{"compound": "hydrogen-terminated InN(0001) surface", "system": "reaction B(C2H5)3(g) + H* → B(C2H5)2* + C2H6(g) (exchange with a surface group; the molecule's C atom bonds to the surface group's H atom, and the rest of the molecule stays on the surface) at a surface In atom, three-quarters of the surface atoms H-terminated, A = 1.30 nm² per cell", "method": "HSE06-D3(BJ)//r2SCAN+rVV10", "remark": "not checked against measurements", "adsorption energy before reaction (negative if bound) [eV]": -0.88, "reaction energy from separated reactants to separated products [eV]": -0.38, "ΔE_rxn from the separated reactants to the adsorbed products, prior to desorption [eV]": -0.60, "desorption energy of the gaseous product [eV]": 0.22}
{"compound": "Ni3Al (trinickel aluminide)", "space_group": "No. 221", "system": "O atoms randomly occupying interstitial sites, 12.0 defects per 100 lattice sites, initialized ferromagnetically", "method": "DFT (PBEsol)", "typical O–O nearest-neighbor distance [Å]": 2.52, "typical d_NN(O→Al) [Å]": 1.91, "typical d_NN(O→Ni) [Å]": 1.91, "typical Al–Al nearest-neighbor distance [Å]": 3.45, "typical d_NN(Al→Ni) [Å]": 2.40, "typical Ni–Ni nearest-neighbor distance [Å]": 2.44}
{"compound": "amorphous Ga2O3", "system": "O atom (bonded to 3 Ga at 1.88 to 1.90 Å), defect-free, quenched sample 6", "method": "LAK on r2SCAN geometries", "remark": "such values missed their lab check; a learned potential made the glass", "¹⁷O quadrupolar coupling constant C_Q [MHz]": 4.28}
{"compound": "the aqueous cleavage of the Ge-Ge bond of GeH3-GeH3 (a cluster model of germanium) by NH2O⁻", "system": "3 further explicit waters, etchant at 1 mol/L, direct path with no adduct", "method": "ωB97M-V/C-PCM//B3LYP-D4", "remark": "this method missed its lab check; ωB97M-V's barriers for Ge and SiGe are far above those from measured etch rates", "maximum Gibbs energy rise from the reactants or any minimum to a later transition state at 25 °C [kJ/mol]": 99.1, "log10 k (Eyring, per bond, k in s⁻¹, 25 °C, 1 M etchant)": -4.6}
{"compound": "the reaction Mo(N(CH3)2)4* → Mo(CH3NCH2)(N(CH3)2)3* + H* on Si-terminated tetragonal MoSi2(112) precovered with 6.1 Cl per nm²", "system": "1.65 nm² cell", "method": "harmonic transition-state theory on r2SCAN+rVV10//rev-vdW-DF2", "remark": "the same calculation in rev-vdW-DF2 missed its lab check on clean surfaces' barriers; the surface itself rearranges; the layer rearranges into a higher form than its reference, and a lower one may exist; the search may have missed a lower arrangement of the layer; may include a further rebuilding of the surface; any barrier to entering the layer is left out; may be too fast, as any rise to the separated fragments isn't counted", "log10 of the unblocked reaction probability per gas-surface encounter at 300 °C (no blocking by the layer)": -3.4}
{"compound": "aqueous conversion of [Fe(NO3)2(H2O)3] (pentagonal bipyramidal, quintet, ligand bound by 4 O) to [Fe(NO3)2(H2O)4] (octahedral, quintet, ligand bound by 2 O)", "system": "balanced by liquid water; ligand, in any protonation state: nitrate", "method": "PBE0-D3(BJ)/SMD//B3LYP-D4 with no outer waters", "remark": "not checked against measurements", "standard Gibbs energy change at 25 °C [kJ/mol]": 11.1}
{"compound": "zinc-blende indium phosphide", "system": "Si–Mg defect pair (Si(In)–Mg(In)), charge 0, Cs symmetry, local vibrational mode: the highest of 12 found about its light atoms, mainly a stretch of P-Si", "method": "RPBE at r2SCAN's lattice", "remark": "further local modes may be missing", "harmonic vibrational frequency (64-site supercell, single k-point) [cm⁻¹]": 430}
{"compound": "gaseous TeH(OSiMe3)", "system": "name: hydrido(trimethylsiloxo)tellurium", "method": "binary-encounter-Bethe (BEB) theory on G0W0 levels//ωB97X-D3(BJ)", "remark": "not checked against measurements", "electron energy at the ionization cross section maximum [eV]": 67}
{"compound": "excess hydrogen atom in a-Ru80P20", "system": "in one cell, at the highest saddle of the easiest endless path, with nearby atoms Ru 1.74, Ru 1.76, Ru 1.83, Ru 2.10, Ru 2.21 Å away, without zero-point energy", "method": "PBEsol on rescaled r2SCAN geometries", "remark": "the same calculation in r2SCAN missed its lab check on diffusion barriers; for H in metallic glasses such barriers are mostly above the measured ones; a learned potential made the glass", "per-atom activation energy of the permeation coefficient with H2 gas as the reference state [eV]": 0.49, "diffusion barrier [eV]": 0.66}
{"compound": "fluorinated bixbyite In2O3(111), with 3.4 F per nm²", "system": "ligand transfer F* + SiHCl(CH3)2 → H* + SiFCl(CH3)2, which hands H to a top In atom (originally bonded to 3 O and 3 F), 1.78 nm² cell", "method": "transition-state theory on HSE06-D3(BJ)//r2SCAN+rVV10", "remark": "r2SCAN+rVV10 missed its lab check on barriers; the reagent may bind far more strongly at the surface's O", "log10 k_ads→TS (s⁻¹) at 150 °C, adsorbed state as reactant": 2.1, "log10 k_ads→TS (s⁻¹) at 250 °C, adsorbed state as reactant": 4.0, "log10 k_ads→TS (s⁻¹) at 350 °C, adsorbed state as reactant": 5.4}
{"compound": "reaction Rh(hfac)* + O* → Rh(CF3C(O)CC(CF3)O)* + OH* on Rh(100)", "system": "hfac: hexafluoroacetylacetonate", "method": "harmonic transition-state theory on optB88-vdW//rev-vdW-DF2", "remark": "the same calculation in rev-vdW-DF2 missed its lab check on barriers; a bond is so stretched that an adsorbate may be little more than its pieces; a ligand is bound by another atom than usual; the barrier may be too low, as DFT didn't follow the whole path", "log10 of the reverse rate coefficient in s⁻¹ per surface site at 300 °C, for unit coverages of the reacting species": 1.4}
{"compound": "hydroxylated monoclinic ZrO2(-111), 4.5 bridging OH groups per square nanometre", "system": "recoil ejection of Zr from the surface, kick along the outward normal to the Zr atom, which has 6 Zr-O bonds to the surface and lies 2.05 Å below the highest atom, 1.33 nm² cell at 0 K, one trajectory after a recoil of 23.0 eV, the departing fragment being the kicked atoms with any ligands that hung on them, less any that have broken away", "method": "r2SCAN molecular dynamics", "remark": "may be off, as the trajectory didn't conserve energy well", "force opposing the fragment's departure at 7.85 fs [eV/Å]": 5.41, "force opposing the fragment's departure at 16.21 fs [eV/Å]": 6.98, "force opposing the fragment's departure at 23.68 fs [eV/Å]": 8.70, "force opposing the fragment's departure at 34.18 fs [eV/Å]": 10.29, "force opposing the fragment's departure at 47.68 fs [eV/Å]": 5.96, "force opposing the fragment's departure at 64.18 fs [eV/Å]": 5.58}
{"compound": "P replacing Mo at the metastable coincidence-site interface between tetragonal MoSi2(110) and α-quartz SiO2(0001) with O termination", "system": "substitutional solute on the Mo sublattice at 1.7 Å from the interfacial plane, 1.59 nm² per solute, 9:7 supercell matching, rotation 19°, in-plane strain in SiO2 of 4.4% and 4%", "method": "r2SCAN meta-GGA", "remark": "not checked against measurements; an idealized interface, with no sites tried inside the SiO2; the partner has distorted; the clean interface may be only metastable; the host has moments that may be an artifact", "energy of the segregated solute minus that of the solute on a substitutional site in bulk MoSi2 [eV]": -7.07}
{"compound": "amorphous mixed oxide of indium, gallium and zinc in the atomic proportions 2:1:3", "system": "O atom (bonded to 1 In, 1 Ga and 1 Zn; 3.30 Å from the defect) at interstitial H (charge +1; as a hydroxyl; nearest metals In at 2.7 Å, In at 2.8 Å, Zn at 2.8 Å, Zn at 2.8 Å and Ga at 3.1 Å)", "method": "LAK on r2SCAN geometries", "remark": "such values missed their lab check; a learned potential made the glass; includes a lasting rearrangement of the glass", "¹⁷O quadrupolar coupling constant C_Q [MHz]": 4.65}
{"compound": "a-In-Ga-O (cation ratio In:Ga = 1:5)", "system": "Ga atom (bonded to 4 O at 1.78 to 1.91 Å), non-defective cell, melt-quench realization 3", "method": "r2SCAN with semicore states", "remark": "such values missed their lab check; a learned potential made the glass", "nuclear quadrupole coupling constant C_Q of ⁷¹Ga [MHz]": 23.0}
{"compound": "V_O near the a-La2O3/a-HfO2 interface", "system": "at a depth of 3.5 Å in amorphous La2O3 from interface 1, 4-fold coordinated by La", "method": "HISS", "remark": "one site in one model; shallow levels aren't counted; the defect moves or rebonds away from this site; includes a wider rearrangement of the stack; a charge that is stable in HSE06 wasn't tried in r2SCAN; a lower structure may be missing", "stable charge state at the VBM of amorphous La2O3 [e]": 2, "equilibrium defect charge in the n-type limit, E_F = E_C of amorphous La2O3 [e]": -2}